Simulation summary

[PBEsol on HSE06 geometries] diamond cubic Si in Fd-3m, interstitial Ru, charge -1, spin 1/2, about D2d symmetry, nucleus: Si with 4 Si at 2.35 to 2.36 Å, 4.48 Å from the atom with the most spin, mean of 4 alike: spin density integrated over the atom's Voronoi cell = 0.003 electrons